DFT results

| Formula | Space group | System | Theory | Remark | Result |
|---|---|---|---|---|---|
| trigonal InNa$_{3}$Cl$_{6}$ | P$\bar{3}$1c | Te dopant on a Cl site (Te$_{\mathrm{Cl}}$), 1 in 24 | PBEsol | - | total magnetic moment per cell 1 Bohr magnetons; highest spin magnetic moment among all atomic sites 0.534 Bohr magnetons |
| Pt$_{2}$IrY$_{3}$Mg$_{3}$(10$\bar{1}$0) surface | P$\bar{6}$2m | 6.3 Å film | r2SCAN | - | surface energy σ 1.26 J/m2 |
| InPd$_{2}$Pt | P4/mmm | - | PBEsol | - | elastic stiffness c33 233.6 GPa; elastic stiffness c44 88.97 GPa; ν$_{VRH}$ 0.362 |
| In$_{2}$PdSr$_{2}$ | - | (001)-cut slab, about 11 Å thick (on the ordered crystal's own axes), with Sn for the outermost In | vdW-DF-cx | - | work function Φ 3.31 eV |
| Mo$_{6}$V | R$\bar{3}$m | - | r2SCAN | - | volume 15.3 Å³ per atom |
| Sn$_{2}$GaIn$_{6}$ | C2/m | - | r2SCAN | - | calculated band gap 0.00 eV |
| Sn$_{4}$Rh(001) surface | I4$_{1}$/acd | 17.4 Å film | WC | doubtful: it includes the strain energy of another functional's geometry | surface energy σ 0.66 J/m2 |
| Fe$_{2}$MgBa$_{3}$O$_{9}$ | P$\bar{3}$m1 | neutral missing Fe atom (v$_{\mathrm{Fe}}$), 30-atom cell | r2SCAN | - | mean outward displacement of first-shell atoms from the defect site 0.357 Å; maximum host-atom displacement Δr$_{max}$ 0.420 Å |
| InSiTe$_{3}$ | P$\bar{3}$1m | - | r²SCAN+D3(BJ) | - | volume 31.3 Å³ per atom |
| TaRh | P4/nmm | - | r2SCAN | - | density of states within about 0.4 eV of the Fermi energy 0.821 states/eV per atom |
| CuAu$_{2}$Ca$_{2}$(100) surface | Immm | 6.3 Å film | TM | - | work function Φ 3.35 eV |
| InAuPdLa | R3m | - | PET-MAD-S 1.6 (machine-learned potential) | without LO-TO splitting | ω$_{max}$(Γ) 159 cm-1 |
| AgY$_{4}$Cd$_{3}$ | P4/mmm | - | SG4 | - | density of states within about 0.4 eV of the Fermi energy 0.925 states/eV per atom |
| SnAuLaCa | F$\bar{4}$3m | Sb dopant on a Sn site (Sb$_{\mathrm{Sn}}$), 1 in 8 | r²SCAN+rVV10 | doubtful | ΔE$_{sub}$ -0.80 eV |
| Na$_{2}$CN$_{2}$(010) surface | C2/m | 9.9 Å film | r²SCAN+rVV10 | - | conduction band minimum below the vacuum level 1.27 eV |
| Sn6SiO8 | I-4m2 | W substituting for Sn, 1 in 12 | LDA | doubtful: the moment doesn't fit the electron count, so bands are partly filled on this k-mesh | total magnetic moment per cell 2.75 Bohr magnetons; highest spin magnetic moment among all atomic sites 1.888 Bohr magnetons |